h-BN, (Si_B–Hᵢ) defect complex, at the measured lattice, charge +1, spin 1/2, about Cs symmetry, nucleus: B with 3 N at 1.42 to 1.47 Å, 2.65 Å from the atom with the most spin, mean of 2 alike by r2SCAN on HSE06 geometries (remark: this charge is never the stable one) → quadrupole coupling eQVzz/h of ¹¹B 3.73 MHz, net spin on the atom (in its Voronoi cell) 0.007 electrons